Computed values

AlN(10-10) surface with every topmost Al capped by one OH and every topmost N by one H, Mo atom (bonded to 2 O and 2 Cl, and to 2 O of the surface) of intact adsorbed MoO2Cl2, coverage 1.08 per nm² by r2SCAN on r2SCAN+rVV10 geometries (remark: the surface is metastable, as it has a lower form; less sure, as electrons probably drifted into a level that the hole pulls down) -> final-state Bader charge of Mo, including the core-hole charge 2.29 e, adsorbate's uptake of Bader electrons in response to core ionisation (overstates the charge transfer) 0.25
tantalum nitride TaN (P-6m2, no. 187), cleavage through a sheet of Mo on Ta sites in the (10-10) plane, WC-type structure, 2.95 Mo per nm² or 1 per 4 primitive cells of the plane, neutral cell, cut between atomic planes 1.70 Å apart, with N outermost on one side and Ta on the other, with Mo in the crystal before cleaving by r²SCAN (remark: r2SCAN probably overstates the clean faces' magnetism) -> Bader charge on Mo 1.12 e, shortest Mo-N interatomic distance 2.225 angstrom, elongation along the sheet normal -0.02 angstrom
an extra Mo atom in amorphous Ge2As3Se5, charge +1, mean over cells by r²SCAN (remark: a learned potential made the glass; the guest binds to a flaw of the glass in some cells) -> Mo Bader charge, initial configuration of migration 1.09 e, net spin moment at the start of migration 2 μB, nearest-neighbor distance of Mo in the initial state of migration 2.53 angstrom, distortion energy of the amorphous matrix in the initial state of migration 2.49 eV
Mo interstitial in a-Y2O3, charge 0, mean over cells by r²SCAN (remark: a learned potential made the glass; a saddle is unconfirmed) -> Bader charge of molybdenum (Mo) at the saddle point of the diffusion hop 0.51 e, total magnetisation at the diffusion saddle point 2 μB, distance from Mo to its nearest atom at the transition state of migration 2.12 angstrom, E_strain(TS) of the amorphous host, migration 1.04 eV
Mo interstitial in a-Hf2Si2O5N2, charge +1, mean over cells' lowest sites by r²SCAN (remark: a learned potential made the glass) -> Bader charge on the Mo atom 1.06 e, total magnetisation 2 μB